Computed values

Q: What does r2SCAN molecular dynamics give for a recoiling O atom in InGaZnO4 (layered, Ga/Zn-ordered structure, axes b < a < c, bonded to 3 In and 1 Zn, 182-atom cell at 0 K, kicked about 3° off [010], 43° from pointing at a bonded neighbour, on a line that passes 0.2 Å from the O atom 3.3 Å ahead, one trajectory after a recoil of 14.3 eV) (remark: may be off, as a trajectory didn't conserve energy well; may depend on the k-points and the cell's size)?
A: The potential energy increase ΔU with respect to the ideal lattice after 313.12 fs is 8.79 eV and the potential energy increase ΔU with respect to the ideal lattice after 470.62 fs is 8.18 eV.

Q: What does r2SCAN molecular dynamics give for the B primary knock-on atom (PKA) in BN (hexagonal BN structure, bonded to 3 N, 192-atom cell at 0 K, at r2SCAN+rVV10's lattice, kicked along [1 -0.49 -0.51 -0.02], 31° from pointing at a bonded neighbour, on a line that passes 0.1 Å from the B atom 2.5 Å ahead, one trajectory after a recoil of 67.5 eV)?
A: The potential energy increase ΔU with respect to the ideal lattice after 2.28 fs is 16.65 eV, the potential energy increase ΔU with respect to the ideal lattice after 2.97 fs is 19.05 eV, the potential energy increase ΔU with respect to the ideal lattice after 4.51 fs is 15.83 eV, the potential energy increase ΔU with respect to the ideal lattice after 7.01 fs is 29.54 eV, the potential energy increase ΔU with respect to the ideal lattice after 10.26 fs is 29.51 eV and the potential energy increase ΔU with respect to the ideal lattice after 15.11 fs is 35.93 eV.

Task: estimate the r2SCAN molecular dynamics result for the Si primary knock-on atom (PKA) in Si2N2O (sinoite structure, axes c < b < a, bonded to 3 N and 1 O, 200-atom cell at 0 K, kicked along [-0.32 1 -0.84], 36° from pointing at a bonded neighbour, on a line that passes 1.0 Å from the O atom 3.6 Å ahead, one trajectory after a recoil of 61.6 eV).
Answer: potential energy increase ΔU with respect to the ideal lattice after 413.66 fs 21.71 eV and potential energy increase ΔU with respect to the ideal lattice after 619.76 fs 15.85 eV

Task: estimate the r2SCAN molecular dynamics result for a recoiling Ga atom in InGaAs2 (CuAu-ordered zinc blende structure, bonded to 4 As, 144-atom cell at 0 K, kicked along [-0.75 1 0.93], 65° from pointing at a bonded neighbour, on a line that passes 2.0 Å from the In atom 3.6 Å ahead, one trajectory after a recoil of 8.29 eV).
Answer: potential energy increase ΔU with respect to the ideal lattice after 5.19 fs 0.20 eV, potential energy increase ΔU with respect to the ideal lattice after 7.56 fs 0.37 eV, potential energy increase ΔU with respect to the ideal lattice after 12.4 fs 0.79 eV, potential energy increase ΔU with respect to the ideal lattice after 17.38 fs 1.21 eV, potential energy increase ΔU with respect to the ideal lattice after 27.81 fs 2.00 eV and potential energy increase ΔU with respect to the ideal lattice after 39.04 fs 2.91 eV

Q: What does RPBE on r2SCAN geometries give for the N primary knock-on atom (PKA) in gallium nitride (GaN) [#186] (wurtzite structure, bonded to 4 Ga, 192-atom cell at 0 K, kicked about 3° off [000-1], 3° from pointing at a bonded neighbour, on a line that passes 0.1 Å from the Ga atom 1.9 Å ahead, one trajectory after a recoil of 74 eV) (remark: not checked against measurements; the pseudopotentials are a few % off in the closest collision)?
A: The excess potential energy ΔE_pot over the pristine lattice at the trajectory's highest-energy snapshot is 60.91 eV.

Q: What does r2SCAN molecular dynamics give for the Sb primary knock-on atom (PKA) in gallium antimonide (GaSb) [#216] (bonded to 4 Ga, 144-atom cell at 0 K, kicked along [1 0.08 0.09], 55° from pointing at a bonded neighbour, on a line that passes 1.6 Å from the Ga atom 4.8 Å ahead, one trajectory after a recoil of 13.1 eV)?
A: The potential energy increase ΔU with respect to the ideal lattice after 7.68 fs is 0.55 eV, the potential energy increase ΔU with respect to the ideal lattice after 10.2 fs is 0.93 eV, the potential energy increase ΔU with respect to the ideal lattice after 15.38 fs is 1.88 eV, the potential energy increase ΔU with respect to the ideal lattice after 23.63 fs is 3.34 eV, the potential energy increase ΔU with respect to the ideal lattice after 35.83 fs is 4.50 eV and the potential energy increase ΔU with respect to the ideal lattice after 53.03 fs is 5.54 eV.

Q: What does r2SCAN molecular dynamics give for a recoiling S atom in MoS2 (2H polytype, bonded to 3 Mo, 150-atom cell at 0 K, at r2SCAN+rVV10's lattice, kicked about 3° off [0001], 47° from pointing at a bonded neighbour, on a line that passes 0.2 Å from the S atom 3.1 Å ahead, one trajectory after a recoil of 32.6 eV)?
A: The potential energy increase ΔU with respect to the ideal lattice after 38.99 fs is 13.91 eV, the potential energy increase ΔU with respect to the ideal lattice after 60.19 fs is 19.17 eV, the potential energy increase ΔU with respect to the ideal lattice after 87.48 fs is 22.42 eV, the potential energy increase ΔU with respect to the ideal lattice after 133.55 fs is 22.23 eV, the potential energy increase ΔU with respect to the ideal lattice after 198.4 fs is 21.87 eV and the potential energy increase ΔU with respect to the ideal lattice after 295.28 fs is 17.91 eV.

Q: What does HSE06 on r2SCAN geometries give for the Ga primary knock-on atom (PKA) in gallium phosphide (GaP) [#216] (bonded to 4 P, 144-atom cell at 0 K, kicked about 3° off [100], 53° from pointing at a bonded neighbour, on a line that passes 1.8 Å from the P atom 4.2 Å ahead, one trajectory after a recoil of 18.8 eV) (remark: not checked against measurements)?
A: The excess potential energy ΔE_pot over the pristine lattice at the trajectory's highest-energy snapshot is 14.20 eV.

Task: estimate the RPBE on r2SCAN geometries result for the W primary knock-on atom (PKA) in tungsten sulfide (WS2) (2H polytype, bonded to 6 S, 150-atom cell at 0 K, at r2SCAN+rVV10's lattice, kicked along [-1 0.5 0.5 0.29], 24° from pointing at a bonded neighbour, on a line that passes 1.0 Å from the S atom 2.2 Å ahead, one trajectory after a recoil of 20.6 eV) (remark: not checked against measurements).
Answer: excess potential energy ΔE_pot over the pristine lattice at the trajectory's highest-energy snapshot 16.59 eV

Q: What does r2SCAN molecular dynamics give for the Te primary knock-on atom (PKA) in Sb2Te3 (tetradymite structure, bonded to 3 Sb, 140-atom cell at 0 K, at r2SCAN+rVV10's lattice, kicked about 3° off [0001], 53° from pointing at a bonded neighbour, on a line that passes 2.3 Å from the Te atom 3.8 Å ahead, one trajectory after a recoil of 11.9 eV)?
A: The potential energy increase ΔU with respect to the ideal lattice after 7.85 fs is 0.29 eV, the potential energy increase ΔU with respect to the ideal lattice after 10.54 fs is 0.53 eV, the potential energy increase ΔU with respect to the ideal lattice after 16 fs is 1.19 eV, the potential energy increase ΔU with respect to the ideal lattice after 24.58 fs is 2.43 eV, the potential energy increase ΔU with respect to the ideal lattice after 37.08 fs is 3.71 eV and the potential energy increase ΔU with respect to the ideal lattice after 54.73 fs is 4.17 eV.

Task: estimate the r2SCAN molecular dynamics result for the Si primary knock-on atom (PKA) in SiO2 (α-quartz structure, bonded to 4 O, 180-atom cell at 0 K, kicked about 3° off [0001], 42° from pointing at a bonded neighbour, on a line that passes 0.9 Å from the O atom 4.3 Å ahead, one trajectory after a recoil of 46.9 eV).
Answer: potential energy increase ΔU with respect to the ideal lattice after 414.99 fs 23.67 eV

Task: estimate the DFT (r2SCAN) result for a recoiling Se atom in WSe2 (2H polytype, bonded to 3 W, 150-atom cell at 0 K, at r2SCAN+rVV10's lattice, kicked along [-0.11 -0.89 1 -0.55], 104° from pointing at a bonded neighbour, on a line that passes 1.2 Å from the Se atom 4.9 Å ahead, one trajectory after a recoil of 11.9 eV) (remark: not checked against measurements; may be off, as a trajectory didn't conserve energy well).
Answer: excess potential energy ΔE_pot over the pristine lattice at the trajectory's highest-energy snapshot 10.03 eV

Task: estimate the DFT (r2SCAN) result for a recoiling Al atom in AlSb [F-43m] (bonded to 4 Sb, 144-atom cell at 0 K, kicked along [1 1 0.17], 28° from pointing at a bonded neighbour, on a line that passes 0.5 Å from the Al atom 4.3 Å ahead, one trajectory after a recoil of 15.7 eV) (remark: not checked against measurements).
Answer: excess potential energy ΔE_pot over the pristine lattice at the trajectory's highest-energy snapshot 13.29 eV

Q: What does PBEsol on r2SCAN geometries give for a recoiling Al atom in AlAs [F-43m] (bonded to 4 As, 144-atom cell at 0 K, kicked along [0.34 0.92 -1], 49° from pointing at a bonded neighbour, on a line that passes 1.0 Å from the Al atom 3.9 Å ahead, one trajectory after a recoil of 9.95 eV) (remark: not checked against measurements)?
A: The excess potential energy ΔE_pot over the pristine lattice at the trajectory's highest-energy snapshot is 7.26 eV.

Task: estimate the HSE06 on r2SCAN geometries result for the Mg primary knock-on atom (PKA) in magnesium oxide (MgO) [#225] (bonded to 6 O, 184-atom cell at 0 K, kicked along [-1 -0.88 -0.23], 42° from pointing at a bonded neighbour, on a line that passes 0.6 Å from the Mg atom 2.9 Å ahead, one trajectory after a recoil of 74 eV) (remark: not checked against measurements).
Answer: excess potential energy ΔE_pot over the pristine lattice at the trajectory's highest-energy snapshot 47.26 eV